Simulation summary

| formula | space group | expt. | theory | remark | E_f [eV/atom] |
|---|---|---|---|---|---|
| Ag2SiS2Te | Imm2 | - | SCAN | doubtful: it includes the strain energy of another functional's geometry | -0.3 |
| ordered Sc0.875Al0.125N | P4/mmm | - | HSE06 | - | -2.0 |
| Ga2Al2AsSb3 | P3m1 | - | LDA | - | -0.1 |
| ordered MgSb1.25As0.75 | P1 | - | r2SCAN | - | -0.3 |
| MgSeF | C2/m | - | r2SCAN | - | -2.2 |
| ScTaO4 (scandium orthotantalate) | I41/a | - | PBEsol | - | -3.2 |
| Mg3SrBaO5 | Imm2 | - | SevenNet-0 (machine-learned potential) | - | -2.5 |
| SnInAu6 | P-6m2 | - | MACE-MPA-0 (machine-learned potential) | - | -0.1 |
| ZrHf2N2 | R-3m | - | OFR2 | - | -1.7 |
| CoRuSc2 | Fm-3m | - | HSE06 | - | -0.5 |
| Ga3PSb2 | Imm2 | - | AM05 | - | -0.2 |
| Al3GaIn2N6 | P3m1 | - | PBEsol | - | -0.7 |
| NiPdSi4 | R-3m | - | PBEsol | - | -0.3 |
| W2InLuO8 | P-3m1 | - | HSE06 | - | -2.3 |
| chalcopyrite copper indium ditelluride | - | formation enthalpy = -107.1 kJ/mol | LDA | doubtful: it includes the strain energy of another functional's geometry | -0.2 |
| LuAlO3 (lutetium orthoaluminate) | Pmc21 | - | PBEsol | - | -3.3 |